{"compound": "BP (boron monophosphide)", "system": "two-dimensional (2D) nanosheet", "method": "RPBE", "electron affinity (EA) [eV]": 4.13}
{"compound": "TeI (tellurium(I) iodide)", "system": "two-dimensional (2D) nanosheet, biaxial in-plane strain ε = -1.5%", "method": "DFT (PBEsol)", "electron affinity (EA) [eV]": 4.57}
{"compound": "ordered MoS₀.₅Se₁.₅", "system": "two-dimensional (2D) nanosheet", "method": "DFT (PBEsol)", "remark": "doubtful", "electron affinity (EA) [eV]": 3.75}
{"compound": "MoSeTe", "system": "two-dimensional (2D) nanosheet, biaxial in-plane strain ε = +1%", "method": "HSE06@PBE", "remark": "doubtful", "electron affinity (EA) [eV]": 3.82}
{"compound": "ZrSnS₄", "system": "two-dimensional (2D) nanosheet", "method": "DFT (PBEsol)", "electron affinity (EA) [eV]": 6.29}
{"compound": "Ga₃SbTe₆", "system": "two-dimensional (2D) nanosheet", "method": "DFT (PBEsol)", "remark": "doubtful", "electron affinity (EA) [eV]": 4.65}
{"compound": "MnBr₂ (manganese dibromide)", "system": "two-dimensional (2D) nanosheet, with the lattice vectors of FeBr₂", "method": "DFT (PBE)", "electron affinity (EA) [eV]": 4.49}
{"compound": "Hf4P2Se3OCl2", "system": "sheet", "method": "DFT (PBE)", "remark": "doubtful", "electron affinity (EA) [eV]": 4.84}
{"compound": "SrBiO2F", "system": "sheet", "method": "DFT-LDA", "electron affinity (EA) [eV]": 3.65}
{"compound": "PtSe₂ (platinum(IV) selenide)", "system": "two-dimensional (2D) nanosheet, uniaxial strain of +2% in the sheet plane, transverse to the shortest primitive vector", "method": "DFT-LDA", "electron affinity (EA) [eV]": 4.64}
{"compound": "GaTe (gallium monotelluride)", "system": "two-dimensional (2D) nanosheet", "method": "DFT (PBE)", "electron affinity (EA) [eV]": 3.85}
{"compound": "Sn₂Si₄As₃P₃", "system": "two-dimensional (2D) nanosheet", "method": "HSE06@PBE", "electron affinity (EA) [eV]": 3.60}